According to DFT (r2SCAN), tetragonal BiPtInO₆ (space group P4₂nm) has a N(E_F) of 0.040 per eV per atom.

According to DFT (r2SCAN), orthorhombic YMn₂Al (space group Pmc2₁) has a N(E_F) of 0.30 per eV per atom.

At the DFT (r2SCAN) level, tetragonal Ca₂Rh₄AuSb₃ (space group P4̄m2) shows a N(E_F) of 0.57 per eV per atom.

According to DFT (r2SCAN), rhombohedral Fe₂Co₃ (space group R3̄m) has a N(E_F) of 0.50 per eV per atom.

According to DFT (r2SCAN), hexagonal Cr₅Ge₃C (space group P6₃/mcm) has a N(E_F) of 0.60 per eV per atom.

At the DFT (r2SCAN) level, Ir3ZnB2 (space group Pmma) shows a N(E_F) of 0.29 per eV per atom.

According to DFT (r2SCAN), hexagonal Cu₃SeS (space group P6₃mc) has a N(E_F) of 0.57 per eV per atom.

At the DFT (r2SCAN) level, monoclinic V₆RuRh₅ (space group P2/m) shows a N(E_F) of 0.65 per eV per atom.

At the DFT (r2SCAN) level, Sc2NiRhIn4 (space group Amm2) shows a N(E_F) of 0.54 per eV per atom.

According to r2SCAN+rVV10, Ba2PdZn (space group R3m) has a N(E_F) of 0.57 per eV per atom.

According to DFT (r2SCAN), rhombohedral MgAuZnGa (space group R3m) has a N(E_F) of 0.26 per eV per atom.

According to DFT (r2SCAN), Ta3Nb8Pt2 (space group P-1) has a N(E_F) of 0.78 per eV per atom.

According to DFT (r2SCAN), hexagonal TbCo₃Ga₂ (space group P6/mmm) has a N(E_F) of 0.57 per eV per atom.

According to DFT (r2SCAN), orthorhombic Ni₅Ir₂Ga (space group Fmmm) has a N(E_F) of 1.03 per eV per atom.

At the DFT (r2SCAN) level, orthorhombic Y₃ScGa₂ (space group Ibam) shows a N(E_F) of 0.51 per eV per atom.

According to DFT (r2SCAN), tetragonal Sc₅ZrAl₄ (space group P4/mmm) has a N(E_F) of 0.60 per eV per atom.